Ba2MgCu in R3m (on the lattice of Ba2MgPd) was studied in DFT-LDA, where its density of electronic states g(E) within roughly 0.2 eV on either side of the Fermi level equals 0.861 states/eV per atom and its average vF equals 3.680 10⁵ m/s.
Y2MnRe3Al4C2 in Fmmm, orthorhombic was studied in GGA-PBEsol, where its K0 equals 168 GPa.